Calculated properties

## La4PtNi2Pd (Pmm2)
optB88-vdW results
remark: doubtful: it includes the strain energy of another functional's geometry
formation energy per atom: -0.73 eV/atom

## orthorhombic Pt4Si4Zr3 (Immm)
DFT-LDA results
remark: doubtful: it includes the strain energy of another functional's geometry
formation energy per atom: -1.09 eV/atom

## monoclinic AgO3Se (P21/m), ultrathin sheet, 1 layer
rVV10 results
formation energy per atom: -0.45 eV/atom

## trigonal BiNiTe (P3m1)
DFT (r2SCAN) results
formation energy per atom: -0.16 eV/atom

## orthorhombic Pd2S2Y7 (Imm2)
TM results
remark: doubtful: it includes the strain energy of another functional's geometry
formation energy per atom: -1.03 eV/atom

## HfZrAl3 (C2)
DFT (PBEsol) results
formation energy per atom: -0.48 eV/atom

## hexagonal PdYZn (P-62m)
DFT (r2SCAN) results
formation energy per atom: -0.77 eV/atom

## NiZn2Al6 (P-62m)
DFT (PBEsol) results
formation energy per atom: -0.15 eV/atom

## hexagonal Ba5Zn6 (P-6m2)
r2SCAN-L results
remark: doubtful: it includes the strain energy of another functional's geometry
formation energy per atom: -0.18 eV/atom

## rhombohedral Ga2SSe (R3m)
DFT-LDA results
formation energy per atom: -0.63 eV/atom

## triclinic Ag2AlGaSSe3 (P1)
hybrid DFT (HSE06) results
formation energy per atom: -0.70 eV/atom

## RuPb2 (I4/mcm)
DFT (r2SCAN) results
formation energy per atom: 0.22 eV/atom